We ran r²SCAN+rVV10 on Cd1 Na1 Sb1 in Pnma and found that its bulk elastic modulus is 38 GPa.

We ran DFT (r2SCAN) on B1 Rh4 Ru2 Ti2 in Imm2 and found that its bulk elastic modulus is 259 GPa.